Computed values

## amorphous Ta68Hf32 oxide
r2SCAN+rVV10 results
remark: a learned potential made the glass
density ρ: 7.803 g/cc
elastic modulus (E): 96.4 GPa
avg. CN of cations: 5.86
average nearest-neighbor bond length: 2.011 angstrom
formation energy: -3.21 eV atom⁻¹

## a-ZnSnInGaO$_x$ (Zn:Sn:In:Ga = 29:27:24:20)
r2SCAN+rVV10 results
remark: a learned potential made the glass
density ρ: 6.252 g/cc
elastic modulus (E): 112 GPa
avg. CN of cations: 5.17
average nearest-neighbor bond length: 2.046 angstrom
formation energy: -1.77 eV atom⁻¹

## a-Ge–Si–Se–S (45 at.% Ge, 8 at.% Si, 28 at.% Se and 19 at.% S)
r2SCAN+rVV10 results
remark: a learned potential made the glass
density ρ: 4.162 g/cc
elastic modulus (E): 34.6 GPa
average coordination number: 3.05
average nearest-neighbor bond length: 2.419 angstrom
formation energy: -0.174 eV atom⁻¹

## a-In-Sn-Ga-O (cation ratio In:Sn:Ga = 49:40:11)
r2SCAN+rVV10 results
remark: a learned potential made the glass
density ρ: 6.673 g/cc
elastic modulus (E): 122 GPa
avg. CN of cations: 5.70
average nearest-neighbor bond length: 2.106 angstrom
formation energy: -1.80 eV atom⁻¹

## Fe–B–P amorphous alloy (78 at.% Fe, 16 at.% B and 6 at.% P)
r²SCAN results
remark: a learned potential made the glass
density ρ: 7.241 g/cc
average coordination number: 12.2
average nearest-neighbor bond length: 2.490 angstrom
formation energy: -0.0203 eV atom⁻¹

## a-Hf-Si-O-N (cation ratio Hf:Si = 61:39, N/(N+O) = 0.24)
r2SCAN+rVV10 results
remark: a learned potential made the glass
density ρ: 7.229 g/cc
elastic modulus (E): 138 GPa
avg. CN of cations: 5.35
average nearest-neighbor bond length: 1.991 angstrom
formation energy: -2.90 eV atom⁻¹

## a-As–Sb–Se–S (29 at.% As, 31 at.% Sb, 10 at.% Se and 30 at.% S)
r2SCAN+rVV10 results
remark: a learned potential made the glass
density ρ: 4.591 g/cc
elastic modulus (E): 23.4 GPa
average coordination number: 2.65
average nearest-neighbor bond length: 2.538 angstrom
formation energy: -0.0667 eV atom⁻¹

## a-Ge–Si–Se (39 at.% Ge, 23 at.% Si and 38 at.% Se)
r2SCAN+rVV10 results
remark: a learned potential made the glass
density ρ: 4.234 g/cc
elastic modulus (E): 44.7 GPa
average coordination number: 3.23
average nearest-neighbor bond length: 2.410 angstrom
formation energy: -0.0898 eV atom⁻¹

## amorphous Ge24Si16Se60
a learned potential results
density ρ: 3.884 g/cc
number of atoms per unit volume: 33.75 atoms/nm³
average coordination number: 2.782

## amorphous hafnium niobium silicon oxide (Nb/(Hf+Nb+Si) = 0.16, Si/(Hf+Nb+Si) = 0.07)
r2SCAN+rVV10 results
remark: a learned potential made the glass
density ρ: 7.950 g/cc
elastic modulus (E): 124 GPa
avg. CN of cations: 6.15
average nearest-neighbor bond length: 2.066 angstrom
formation energy: -3.50 eV atom⁻¹

## a-Si-Ta-O-N (cation ratio Si:Ta = 72:28, N/(N+O) = 0.4)
a learned potential results
density ρ: 4.274 g/cc
number of atoms per unit volume: 73.10 atoms/nm³
cation coordination number (average): 4.296

## amorphous Si52Al20Na16B12 oxide
r2SCAN+rVV10 results
remark: a learned potential made the glass
density ρ: 2.259 g/cc
elastic modulus (E): 53.5 GPa
avg. CN of cations: 4.10
average nearest-neighbor bond length: 1.802 angstrom
formation energy: -2.90 eV atom⁻¹